Simulation summary

## WO₂Cl₂* + H* → WO₂Cl* + HCl* on Si-terminated tetragonal WSi₂(112)
rev-vdW-DF2 results
remark: this method missed its lab check
activation barrier with respect to the separately adsorbed reactants: 1.83 eV

## amorphous gallium-zinc oxide (1:1 Ga:Zn), O atom (bonded to 2 Ga and 1 Zn at 1.83 to 2.01 Å), quenched, defect-free, sample ID 2
r2SCAN results
remark: such values missed their lab check; a learned potential made the glass
NQCC C_Q for ¹⁷O: 6.10 MHz
electric-field-gradient (EFG) asymmetry η: 0.72

## an isolated pair of neutral C and Tc atoms, lowest electronic state found
scalar-relativistic r2SCAN results
ε_HOMO(R = 0.45 Å): -3.49 eV
ε_HOMO(R = 0.5 Å): -3.42 eV
ε_HOMO(R = 0.6 Å): -3.43 eV
ε_HOMO(R = 0.7 Å): -3.52 eV
ε_HOMO(R = 0.8 Å): -2.78 eV
ε_HOMO(R = 0.9 Å): -3.19 eV

## Σ17 (410)[001] symmetric tilt grain boundary in bcc Mo
r2SCAN results
minimum Mo-Mo distance: 2.54 Å

## gaseous Ga(OiPr), name: isopropoxogallium
ωB97M-V//ωB97X-D3(BJ) results
O 2p character of the orbital vacated on vertical ionization: 43 %
Ga 4s character of the orbital vacated on vertical ionization: 28 %
Ga 4p character of the orbital vacated on vertical ionization: 12 %
C 2p character of the orbital vacated on vertical ionization: 7 %
H 1s character of the orbital vacated on vertical ionization: 7 %
rms radius of the hole orbital for vertical ionization: 1.9 Å

## c-elemental silicon, Ag substitutional, spin magnetic moments of 2 and 1 μB in charge states +1 and 0, respectively
HISS results
remark: the spin is unsure; such values missed their lab check
free-to-bound emission linewidth at 0 K (electron capture in charge state +1): 0.10 eV
PL FWHM (0 K, hole capture, initial charge 0): 0.10 eV

## interstitial O in a non-crystalline In-Ga-Zn mixed oxide (In:Ga:Zn = 3:2:1 by moles of metal), at a site where it rests at charge 0 as a peroxide ion, with O bonded to Ga at 1.89 Å, Ga at 2.06 Å, and O bonded to Ga at 2.08 Å, In at 2.15 Å, In at 2.34 Å, Fermi level at the conduction band minimum, against ½O2
HSE06 results
remark: a learned potential made the glass; not checked against measurements, and a related check on crystals missed; a single hole may be bound too weakly; one site in one model
formation energy in charge state -1: 0.51 eV

## gaseous PtOBr2, name: dibromooxoplatinum
PBE0-D3(BJ)//ωB97X-D3(BJ) results
remark: not checked against measurements; a ground state's spin is unsure
first adiabatic ionization energy: 9.36 eV
E(neutral) − E(anion) with both at the neutral equilibrium geometry: 3.45 eV
EA (adiabatic): 3.63 eV

## single Ru adatom on 4H-SiC(0001), with one H on each top Si atom, including reactions with the surface
rev-vdW-DF2 results
remark: the same calculation in r2SCAN+rVV10 missed its lab check; it reacts with the surface, and a lower structure may well be missing
single-atom adsorption strength relative to the gas-phase atom (higher = more strongly bound): 3.27 eV

## dried amorphous SiO2, with strained, exposed Si and 1.4 free OH per nm², F atom (in F3Si; bonded to Si; one of 3 alike) of reacted SiF4 (split into F3Si (on O) and F (on Si)), coverage 0.69 per nm²
HSE06 ΔSCF on r2SCAN+rVV10 geometries results
remark: its lab check passed, but had no case like this; one small patch, and a learned potential made the glass; the surface is metastable, as it has a lower form; other products may be lower
F 1s binding energy (referenced to the vacuum level of the adsorbate-free surface, calibrated to one measured line): 693.24 eV

## cubic diamond (carbon), H substitutional
DD-RSH-CAM results
remark: this method missed its lab check
maximum stable charge state, q_max: 1 e
lowest charge state that is stable: -2 e

## gas-phase addition of H₂O to MoO₂I₂ to form MoO(OH)₂I₂
transition-state theory with Eckart tunneling on CCSD(T)//ωB97X-D3(BJ) results
remark: not checked against measurements; may be far slower at low pressure; its basis overbinds saddles with such heavy atoms, so the barrier is probably too low
common logarithm of the high-pressure limiting rate coefficient in cm³ molecule⁻¹ s⁻¹ at 100 °C: -25.4
common logarithm of the high-pressure limiting rate coefficient in cm³ molecule⁻¹ s⁻¹ at 200 °C: -23.1
common logarithm of the high-pressure limiting rate coefficient in cm³ molecule⁻¹ s⁻¹ at 300 °C: -21.4
common logarithm of the high-pressure limiting rate coefficient in cm³ molecule⁻¹ s⁻¹ at 400 °C: -20.3

## amorphous InGaZnO₄ with a low mass density of 5.53 g cm⁻³, In atom (neighbours O at 2.05, 2.09, 2.13, 2.16 and 2.26 Å; nearest metal Ga at 3.25 Å; 4.47 Å from the defect) at an O vacancy (charge +1; the missing O was bonded to 2 In and 1 Ga; nearest metals Ga at 1.9 Å, In at 1.9 Å, In at 2.5 Å, Zn at 3.2 Å and In at 3.5 Å)
r2SCAN results
remark: not checked against measurements; a learned potential made the glass; this method's Ga and In couplings were 30 to 70% too small in two measured radicals; the isotropic part lacks core polarization; this form is never the stable one in HSE06
¹¹⁵In isotropic hyperfine coupling constant: 84.9 MHz
¹¹⁵In hyperfine coupling tensor principal component (smallest in magnitude): 81.7 MHz
¹¹⁵In A-tensor principal value (middle by absolute value): 82.0 MHz
¹¹⁵In hyperfine interaction along the principal axis of strongest coupling: 91.1 MHz

## NH₂/NH-terminated amorphous Si₃N₄ (4.3 NH₂/nm², 4.3 NH/nm²), tricarbonyl(cycloheptatriene)molybdenum adsorbed on a full inhibitor layer of acetylacetone (enol) (bound by Hacac + NH2* → C5H7O2* + NH3; 3.4 per nm²), in-plane cell area 1.16 nm²
transition-state theory on optB88-vdW//r2SCAN+rVV10 results
remark: not checked against measurements; one patch of a glass that a learned potential made; the slab has a lower form; with estimated vibrations
Arrhenius desorption activation energy of the intact molecule at 250 °C: 0.69 eV
common logarithm of k_des in s⁻¹ for the molecularly adsorbed species leaving intact at 150 °C: 9.7
common logarithm of k_des in s⁻¹ for the molecularly adsorbed species leaving intact at 250 °C: 11.3
common logarithm of k_des in s⁻¹ for the molecularly adsorbed species leaving intact at 350 °C: 12.3

## Bi impurity at the Sigma 11 (113) symmetric tilt boundary about [11̄0] in fcc Cu, one solute per 0.85 nm² of boundary area
RPBE results
remark: the same calculation in r2SCAN missed its lab check
lowest segregation energy, referenced to a substitutional site in bulk Cu (negative values favour segregation): -0.49 eV

## reaction Rh(C2H4)2(Cp)* → Rh(cyclo[CCHCHCHCH])(C2H4)2* + H* on Rh(211) precovered with 15.7 H per nm², slab cell with a surface area of 1.78 nm²
harmonic transition-state theory on RPBE//rev-vdW-DF2 results
remark: may be too fast, as any rise to the separated fragments isn't counted; the reactant is unbound in this method, so this means little
log10 k_f(200 °C) in s⁻¹: 9.6
log10 k_f(300 °C) in s⁻¹: 10.3
log10 k_f(400 °C) in s⁻¹: 10.7

## Cd-substituted GaAs (F-43m, 3.7% Cd occupancy on the Ga site, 8.1×10²⁰ cm⁻³), periodic neutral impurities, r2SCAN lattice of the undoped host, spin-orbit coupling neglected
TASK on r2SCAN geometries results
remark: the same calculation in HSE06 missed its lab check
computed doping-induced band gap change between the host-like band edges: -0.112 eV

## electron-induced dipolar dissociation of gaseous TaCl₄(OAc) into Cl⁻ and TaCl₃(OAc)⁺
PBE0-D3(BJ)//ωB97X-D3(BJ) results
remark: not checked against measurements
thermodynamic threshold energy at 0 K: 7.01 eV

## gaseous SiF2(SMe)⁻, singlet, anion of: difluoro(methanethiolato)silicon
ωB97X-D3(BJ) results
Si–F distance (center to ligand): 1.678 Å
R_Si–S: 2.264 Å
F–Si–F valence angle: 96 degrees
bond angle ∠(F–Si–S): 97 degrees

## aqueous conversion of [Y(OH)4(H2O)2]⁻ (distorted octahedral, singlet) to [Y(OH)4]⁻ (tetrahedral, singlet), reaction balanced with liquid water
ωB97M-V/SMD//B3LYP-D4 with no outer waters results
remark: not checked against measurements
standard free energy change ΔG° at 25 °C: -7.6 kJ mol⁻¹

## single gas-phase pair of neutral Ne and Cl atoms, lowest-lying state found, central collision (b = 0), energy in the centre-of-mass frame
scalar-relativistic CCSD(T) results
remark: not checked against measurements
internuclear separation at closest approach for E = 1 eV: 1.994 Å
internuclear separation at closest approach for E = 3 eV: 1.710 Å
internuclear separation at closest approach for E = 10 eV: 1.374 Å
internuclear separation at closest approach for E = 30 eV: 1.053 Å
internuclear separation at closest approach for E = 100 eV: 0.783 Å
internuclear separation at closest approach for E = 300 eV: 0.582 Å

## polar orthorhombic (Pca21) Hf₀.₅Zr₀.₅O₂ with Mg on 3.12% of the cation sites and compensating vacancies on 1.56% of the O sites, 0 GPa, Zr₁₆Hf₁₅MgO₆₃ quasirandom supercell, single configuration, single domain, 1-axis on the long axis, 3-axis on the polarization vector as defined from cubic fluorite
r2SCAN+rVV10 results
remark: not checked against measurements
elastic stiffness coefficient c11 (Voigt notation): 374 GPa
elastic stiffness coefficient c22 (Voigt notation): 390 GPa
elastic stiffness coefficient c33 (Voigt notation): 390 GPa
elastic stiffness coefficient c23 (Voigt notation): 129 GPa
elastic stiffness coefficient c13 (Voigt notation): 113 GPa
elastic stiffness coefficient c12 (Voigt notation): 145 GPa

## e + TaH₂F₃ → F + TaH₂F₂+ + 2e (dissociative ionization, gas phase)
PBE0-D3(BJ)//ωB97X-D3(BJ) results
remark: not checked against measurements
thermodynamic threshold energy at 0 K: 13.73 eV

## 5-atom Mo cluster on bare Si0.5Ge0.5(100), with buckled dimers (p(2×2)), lowest-energy isomer identified, without surface reaction
r2SCAN+rVV10 results
remark: this method missed its lab check; may include a change of the surface itself; an atom lies within the surface; a much lower form may have been missed; rests on an intact structure that is metastable against reacting with the surface
E_(N−1) + E_1 − E_N (adsorbed clusters and isolated adatom): 0.64 eV